Compound	Space group	System	Theory	Remark	Result
V<sub>8</sub>Cr	I4/mmm	-	SevenNet-l3i5 (machine-learned potential)	-	K<sub>0</sub> 188 GPa
MgCdZn<sub>4</sub>O<sub>6</sub>	C2/m	(100)-oriented surface, 6.5-Å-thick slab	HSE06	-	ionization potential (IP) 6.1 eV
Na<sub>3</sub>CrCl<sub>6</sub>	P-31c	-	PBEsol	-	largest single-site spin moment (m<sub>max</sub>) 2.746 μ_B
LaGa2Al4	Cmmm	(100) surface, 8.5 Å film	LDA	doubtful: it includes the strain energy of another functional's geometry	surface formation energy 1.0 J m⁻²
Y<sub>3</sub>Ag<sub>2</sub>Al	P-3m1	(10-10)-oriented surface, 8.7-Å-thick slab	HSE06	doubtful: it includes the strain energy of another functional's geometry	surface formation energy 1.1 J m⁻²
HfTaC<sub>2</sub>	P4/nmm	(100)-oriented surface, 9.6-Å-thick slab	HLE17	-	work function Φ 4.2 eV
barium titanium oxide	C222<sub>1</sub>	Rb<sub>Ba</sub> (site 2 of 2), 1-in-6 replacement	PBEsol+U	-	net μ<sub>spin</sub> per cell 1 μ_B; largest single-site spin moment (m<sub>max</sub>) 0.446 μ_B
Al<sub>5</sub>NP<sub>3</sub>As	Imm2	(010)-oriented surface, 7.5-Å-thick slab	TASK	-	calculated smallest direct gap 1.982 eV
NiTa2Se6	C2/m	sheet, 2 layers	HSE06+D3(BJ)	doubtful	work function Φ 5.2 eV
NBT	R3	neutral Vac<sub>Na</sub>, 40-atom host supercell, chemical potentials taken from the elemental phases	PET-OMat-S (machine-learned potential)	-	ΔE<sub>f</sub> 3.6 eV
Cu<sub>2</sub>ZnGa<sub>2</sub>Se<sub>4</sub>S	Cm	-	LDA	-	enthalpy of mixing ΔH<sub>mix</sub> from the Cm end members Cu<sub>2</sub>ZnGa<sub>2</sub>S<sub>5</sub> and Cu<sub>2</sub>ZnGa<sub>2</sub>Se<sub>5</sub> 6.523 meV/atom
Y<sub>3</sub>Se<sub>2</sub>S<sub>2</sub>	C2/m	(001)-oriented surface, 20.4-Å-thick slab	r2SCAN	-	average DOS within approximately ±0.2 eV of the Fermi level 0.271 states/eV per atom
LiO2	Pbca	(001) surface, 3.7 Å film	vdW-DF-cx	-	ionization potential (IP) 6.2 eV
ScInSe<sub>2</sub>	R3m	(11-20)-oriented surface, 3.8-Å-thick slab	HISS+SOC	-	calculated smallest direct gap 2.928 eV
TiNb<sub>5</sub>Ge<sub>3</sub>	R3	-	HSE06	-	cell volume per atom 18 Å3/atom
Tl<sub>3</sub>TeO<sub>3</sub>F<sub>3</sub>	R3	In<sub>Tl</sub> (next to 3 F and 3 O), 1-in-9 replacement	LDA	doubtful: it includes the strain energy of another functional's geometry	substitution energy E<sub>sub</sub> -0.3 eV
CaY<sub>4</sub>Rh<sub>5</sub>	P4/mmm	-	PET-OMat-S (machine-learned potential)	-	ΔH<sub>f</sub> -0.7 eV/atom
MnRe<sub>5</sub>Cd<sub>2</sub>Ge<sub>4</sub>	Cmmm	-	PBEsol	not the ground state	K<sub>0</sub> 172 GPa
Ag<sub>2</sub>Te<sub>2</sub>Se	P-1	Cl<sub>Te</sub>, 1-in-14 replacement	HSE06	-	average DOS within approximately ±0.4 eV of the Fermi level 0.394 states/eV per atom
Ir<sub>3</sub>Rh	-	(111)-cut slab, thickness ~9 Å, Zr replacing the outermost Rh atoms	r2SCAN	-	work function Φ 4.7 eV
HfTiMoNi	P4mm	(110)-oriented surface, 11.2-Å-thick slab	r2SCAN	-	mean nearest-neighbor separation 2.602 Å; film thickness measured between the outermost atomic centers 9.141 Å; minimum interatomic distance 2.528 Å
TaMo<sub>3</sub>S<sub>4</sub>Te<sub>4</sub>	Pm	Sb<sub>Te</sub> (site 3 of 4), 1-in-8 replacement	r2SCAN+rVV10	-	substitution energy E<sub>sub</sub> 1.1 eV
B<sub>4</sub>PAsSb<sub>2</sub>	Pmm2	neutral P<sub>i</sub>, simulation box of 64 atoms	LDA	-	calculated maximum gap around the Fermi energy 0.738 eV; calculated energy gap between occupied and unoccupied states 0.000 eV
FeCu<sub>2</sub>Co<sub>2</sub>Pt<sub>4</sub>	Cm	-	r2SCAN	-	calculated density 14.89 g/cc; mean nearest-neighbor separation 2.595 Å; cell length a 8.332 Å; unit-cell parameter b 3.794 Å; unit cell dimension c 7.977 Å; interaxial angle β in the conventional cell 107.0 degrees